DFT results

| Crystal | Symmetry | Functional | Remark | Result |
|---|---|---|---|---|
| Zr3Al4C6 | R-3m | r2SCAN + spin-orbit coupling | The undoped crystal's own electrons and holes change the coefficient by 10 μV/K or more up to 10²¹ per cm³ at 300 K, up to 10²¹ at 600 K and up to 10²¹ at 900 K, and the second set's often at heavier doping and lower temperature too. Those values hang on the overlap, and on giving electrons and holes the same relaxation time. r2SCAN can close a real gap. HSE06 gives these bands no gap | Seebeck coefficient S of the undoped material at 600 K 4 μV/K |
| TlBS3 | P2_1/c, no. 14 | r2SCAN + spin-orbit coupling | - | Seebeck coefficient along the maximum-conductivity direction at zero doping and T = 900 K -176 μV/K; intrinsic thermopower along the third most conductive direction at 900 K -16 μV/K |
| copper indium sulfide (CuInS2) | R3m, no. 160 | HSE06 + spin-orbit coupling | - | intrinsic Seebeck coefficient along the a axis at room temperature -24 μV/K; intrinsic Seebeck coefficient along the a axis at 600 K -3 μV/K; intrinsic Seebeck coefficient along the a axis at 900 K 8 μV/K; undoped c-axis Seebeck coefficient at room temperature -136 μV/K; undoped c-axis Seebeck coefficient at 600 K -147 μV/K; undoped c-axis Seebeck coefficient at 900 K -148 μV/K |
| Ge2SiS6 | Ibam, no. 72 | r2SCAN + spin-orbit coupling | - | intrinsic Sbb(900 K) 151 μV/K |
| TeSe3O | P1, no. 1 | HSE06 + spin-orbit coupling | - | intrinsic thermopower along the third most conductive direction at 900 K -64 μV/K |
| Pd2Sb | Cmc2_1, no. 36 | HSE06 + spin-orbit coupling | - | Seebeck coefficient S of the undoped material at room temperature -3 μV/K; Seebeck coefficient S of the undoped material at 600 K -1 μV/K |
| RbCuPdSe5 | P2_1/m, no. 11 | r2SCAN + spin-orbit coupling | The undoped crystal's own electrons and holes change the coefficient by 10 μV/K or more up to 10¹⁸ per cm³ at 900 K, and the second set's often at heavier doping and lower temperature too. Those values hang on the gap, and on giving electrons and holes the same relaxation time. r2SCAN usually makes a gap too narrow | Seebeck coefficient S of the undoped material at 600 K -35 μV/K; Seebeck coefficient S of the undoped material at 900 K -76 μV/K |
| Sr3Sc2Bi4 | C2/m | r2SCAN + spin-orbit coupling | The undoped crystal's own electrons and holes change the coefficient by 10 μV/K or more up to 10¹⁸ per cm³ at 300 K, up to 10²⁰ at 600 K and up to 10²⁰ at 900 K, and the second set's often at heavier doping and lower temperature too. Those values hang on the gap, and on giving electrons and holes the same relaxation time. r2SCAN usually makes a gap too narrow | intrinsic thermopower along the third most conductive direction at room temperature 6 μV/K; intrinsic thermopower along the third most conductive direction at 600 K -5 μV/K |
| stibnite antimony trisulfide | - | r2SCAN + spin-orbit coupling | - | intrinsic Seebeck coefficient along the a axis at 600 K 273 μV/K; intrinsic Sbb(600 K) -841 μV/K; undoped c-axis Seebeck coefficient at 600 K 49 μV/K |
| BiScSe3 | P2_1/m, no. 11 | r2SCAN + spin-orbit coupling | The undoped crystal's own electrons and holes change the coefficient by 10 μV/K or more up to 10¹⁸ per cm³ at 600 K and up to 10¹⁹ at 900 K, and the second set's often at heavier doping and lower temperature too. Those values hang on the gap, and on giving electrons and holes the same relaxation time. r2SCAN usually makes a gap too narrow. HSE06 gives these bands a gap of 0.84 eV | Seebeck coefficient S of the undoped material at 600 K -2 μV/K; Seebeck coefficient S of the undoped material at 900 K 5 μV/K |
| La2AlN3 | C2/c, no. 15 | r2SCAN + spin-orbit coupling | - | Seebeck coefficient along the maximum-conductivity direction at zero doping and T = 900 K -655 μV/K; intrinsic Seebeck coefficient along the second most conductive axis at 900 K -833 μV/K; intrinsic thermopower along the third most conductive direction at 900 K 96 μV/K |
| ZnGeAsP | R3m, no. 160 | HSE06 + spin-orbit coupling | - | Seebeck coefficient S of the undoped material at room temperature -42 μV/K; Seebeck coefficient S of the undoped material at 600 K -36 μV/K; Seebeck coefficient S of the undoped material at 900 K -60 μV/K |